First-principles data

| formula | system | functional | remark | result |
|---|---|---|---|---|
| an isolated pair of neutral Si and Ti atoms | lowest electronic state found, head-on collision, by centre-of-mass energy | scalar-relativistic CCSD(T) | not checked against measurements | apsis of the collision at 10 eV 1.424 angstrom; apsis of the collision at 30 eV 1.185 angstrom; apsis of the collision at 300 eV 0.672 angstrom; apsis of the collision at 1000 eV 0.4373 angstrom; apsis of the collision at 3000 eV 0.2839 angstrom |
| isolated neutral Os–Tl atom pair | b = 0 trajectory on the lowest electronic state found, as a function of relative translational energy | scalar-relativistic Hartree-Fock | not checked against measurements | apsis of the collision at 300 eV 1.038 angstrom; apsis of the collision at 1000 eV 0.789 angstrom; apsis of the collision at 3000 eV 0.594 angstrom |
| isolated neutral La–Re atom pair | b = 0 trajectory on the lowest electronic state found, as a function of relative translational energy | scalar-relativistic PBE0 | not checked against measurements; lacks spin-orbit coupling, which matters here | apsis of the collision at 1 eV 1.829 angstrom; apsis of the collision at 3 eV 1.768 angstrom; apsis of the collision at 10 eV 1.639 angstrom; apsis of the collision at 30 eV 1.467 angstrom; apsis of the collision at 100 eV 1.235 angstrom; apsis of the collision at 300 eV 1.008 angstrom |